Formula, System, Method, Remark, a-axis length [Å]
"Ge-substituted AlN in the rocksalt structure (cation-site occupancy: 18.8% Ge, 6.25% compensating vacancies)", "stress-free, one quasi-random Al36Ge9N48 cell", r2SCAN+rVV10, not checked against measurements, 4.061